Calculated properties

## bromellite (beryllium oxide)
r²SCAN0 results
highest phonon at Γ with LO-TO splitting: 1146 cm⁻¹
lab value: zone-centre LO phonon 1095 cm⁻¹ (wurtzite, single crystal, E1)